First-principles data

Compound	Case	Method	Remark	Thermodynamically stable charge state with E_F at the valence band maximum of amorphous HfO2 [e]	Equilibrium charge state at E_F = E_C in a-HfO2 [e]
near-interface oxygen vacancy in a-HfO2/a-SiO2, structural model 2	at a depth of 0.3 Å in amorphous HfO2 from interface 1	HISS	one site in one model; shallow levels aren't counted; a lower structure may be missing	2	0.00